Calculated properties

wurtzite-type GaN with boron substituted on 4.17% of the cation sites, (0001) film, in-plane biaxial strain -3%, a single quasi-random Ga$_{46}$B$_2$N$_{48}$ configuration, best (lowest) unconstrained path found for reversing P in 48 f.u.; r²SCAN+rVV10 (remark: not checked against measurements); polarisation switching barrier: 130.6 meV per formula unit
gas-phase dissociation AlEtCl2⁻ → AlEtCl⁻ + Cl; ωB97M-V//ωB97X-D3(BJ) (remark: not checked against measurements); dissociation energy at 0 K: 4.28 eV
neutral Xe atom interacting with a neutral Ir atom in vacuum, most stable electronic state found; scalar-relativistic r²SCAN; energy of the next electron configuration found above the lowest at 1.2 Å separation: 0.92 eV; energy of the next electron configuration found above the lowest at 1.6 Å separation: 0.84 eV; energy of the next electron configuration found above the lowest at 1.8 Å separation: 0.01 eV; energy of the next electron configuration found above the lowest at 2 Å separation: 0.45 eV; energy of the next electron configuration found above the lowest at 2.2 Å separation: 0.59 eV; energy of the next electron configuration found above the lowest at 2.4 Å separation: 0.24 eV
SiHCl$_3$ adsorbate on PtSi(011) with Si termination, indexed with axes b < a < c; rev-vdW-DF2; maximum Cl-Si bond length within the adsorbate: 2.05 Å; intra-adsorbate Si–H bond length: 1.48 Å
amorphous indium gallium zinc oxide with an atomic ratio of In:Ga:Zn = 5:1:3, In atom (bonded to 6 O; 3.73 Å from the defect) at an O vacancy holding one H (charge +1; as H on metal; the missing O was bonded to 2 In, 1 Ga and 1 Zn; nearest metals In at 2.0 Å, In at 2.2 Å, Zn at 2.5 Å, Ga at 2.8 Å and Zn at 3.6 Å); LAK on r²SCAN geometries (remark: such values missed their lab check, which had only other elements; a learned potential made the glass; the structure isn't a minimum in HSE06); QCC C_Q for In-115: 183 MHz
one additional C atom incorporated in an amorphous Ru$_{50}$Ta$_{50}$ matrix, avg. over cells, w/o tunneling; PBEsol + harmonic transition-state theory on rescaled r²SCAN geometries and vibrations (remark: not checked against measurements; for H in metallic glasses such barriers are mostly above the measured ones; a learned potential made the glass; may be off by several orders of magnitude); log10 diffusivity (m²/s, 25 °C): -39.4; log10 diffusivity (m²/s, 100 °C): -32.8; log10 diffusivity (m²/s, 400 °C): -21.1
amorphous indium-gallium oxide (3:1 In:Ga), O atom (of a hydroxyl; neighbours In at 2.18 Å (which has 6 O), In at 2.21 Å (5 O), In at 2.24 Å (6 O); H at 0.988 Å; 0.99 Å from the defect) at interstitial H (charge +1; as a hydroxyl; nearest metals In at 2.5 Å, In at 2.6 Å, In at 2.8 Å, In at 2.9 Å and In at 2.9 Å); r²SCAN with half a core hole (remark: such values missed their lab check; a learned potential made the glass); shift in the O K-edge absorption threshold with respect to the same atom without the defect: 2.29 eV; O K-edge absorption centroid shift relative to the same atom without the defect: 1.62 eV
a-Si$_3$N$_4$ slab terminated by NH$_2$ (4.3 nm⁻²) and NH (4.3 nm⁻²), reaction N-H* + Hf(MeCp)2Me(OMe) → N-Hf(MeCp)2(OMe)* + CH4 (Hf(MeCp)2Me(OMe) = methoxo(methyl)bis(methylcyclopentadienyl)hafnium) at a full inhibitor layer of acetylacetone (enol) (bound by Hacac + NH2* → C5H7O2* + NH3; 3.4 per nm²), 1.16 nm² of surface per supercell; HSE06-D3(BJ)//r²SCAN+rVV10 (remark: not checked against measurements; from a constrained structure, not a true saddle; its edge-sharing tetrahedra may be unusually reactive; one patch of a glass that a learned potential made; the slab has a lower form); apparent activation energy relative to the separated reactants: 7.19 eV; transition-state energy relative to the adsorbed state: 8.02 eV; ΔE$_{TS}$, inhibited minus uninhibited surface, each at its best site: 7.27 eV
the reactant complex of the gas-phase reaction Hf(N(CH3)2)3Cp + SiH3NHSiH3 → Hf(N(SiH3)2)(N(CH3)2)3 + CpH, singlet; second reactant: a molecular model of an imide bridge; surface modeled: silicon nitride; ωB97X-D3(BJ); length of the Hf–C bond that is cleaved in the reaction: 2.50 Å; bond order (Mayer) of the Hf–C bond broken on going from reactants to products: 1.69; length of the H–N bond that is cleaved in the reaction: 1.02 Å; bond order (Mayer) of the H–N bond broken on going from reactants to products: 0.82; Hf-N bond distance (bond that forms during the reaction): 3.89 Å; MBO(Hf–N) for the bond formed during the reaction: 0.04
a 4-atom Au cluster on Si(111), with one CH3 on each top Si atom, lowest form found, unreacted with the surface; HSE06+D3(BJ)//r²SCAN+rVV10 (remark: the same calculation in r2SCAN+rVV10 missed its lab check; may include a change of the surface itself); −E$_{form}$ per atom of the adsorbed cluster, relative to isolated adatoms (positive = stable): 1.43 eV; binding energy per atom relative to free atoms (positive = bound): 1.74 eV; E_2 + E_2 − E$_N$ (adsorbed clusters, N the total number of atoms): 1.18 eV
gas-phase ion-pair formation e⁻ + BCl2(SMe) → BCl2⁺ + SMe⁻ + e⁻; ωB97M-V//ωB97X-D3(BJ) (remark: not checked against measurements); 0 K thermochemical threshold energy: 9.90 eV
amorphous gallium-zinc oxide (1:2 Ga:Zn), Ga atom (bonded to 4 O; 3.44 Å from the defect) at an O vacancy (charge +2; the missing O was bonded to 1 Ga and 2 Zn; nearest metals Zn at 2.5 Å, Zn at 2.5 Å, Ga at 2.9 Å, Ga at 3.1 Å and Ga at 3.4 Å); LAK on r²SCAN geometries (remark: such values missed their lab check; a learned potential made the glass; includes a lasting rearrangement of the glass; the sign means little, as η is near 1); C_Q (e²qQ/h) of ⁷¹Ga: 11.6 MHz
amorphous In-Ga-Zn oxide (In:Ga:Zn = 4:1:1), O atom (bonded to 2 In, 1 Ga and 1 Zn; 3.93 Å from the defect) at an O vacancy holding two H (charge 0; as two H on metals; the missing O was bonded to 3 In and 1 Zn; nearest metals In at 2.1 Å, In at 2.1 Å, In at 2.1 Å, In at 3.3 Å and In at 3.8 Å); r²SCAN (remark: not checked against measurements; a learned potential made the glass; includes a lasting rearrangement of the glass; with the core hole its sign may differ); initial-state chemical shift of the O 1s binding energy from its mean in the defect-free film: -0.06 eV; O 1s binding energy shift in the initial-state approximation, relative to the same atom without the defect: 0.01 eV
zinc-blende indium(III) arsenide in #216, Si on the As site (Si$_\text{As}$), charge state -1, free-carrier scattering neglected, defect concentration 1 × 10²⁰ cm⁻³; PBEsol (partly with r²SCAN force constants) + T-matrix and Boltzmann transport (remark: the same calculation in r2SCAN missed its lab check on dopants that give free carriers; the host's gap nearly or wholly closes in this functional); lattice thermal conductivity at 300 K with defect scattering from the mass difference only: 19.3 W m⁻¹ K⁻¹
gaseous FeH2(CO)4, name: tetracarbonyldihydridoiron; ωB97M-V without VV10//ωB97X-D3(BJ) (remark: not checked against measurements); isotropic static electronic polarizability: 12.9 Å³
W (110), bare, reaction HfCp(NMe2)3 → C11H22HfN3* + H* (by C-H scission; HfCp(NMe2)3 = (cyclopentadienyl)tris(dimethylamido)hafnium) at a full inhibitor layer of pyrrole (bound by pyrrole → C4H4N* + ½ H2; 4.7 per nm²), less one molecule per cell,, 1.48 nm² of surface per supercell; r²SCAN+rVV10; Bader charge of the reacting C atom at the transition state: 0.39 e; Bader charge of the reacting H atom at the transition state: -0.31 e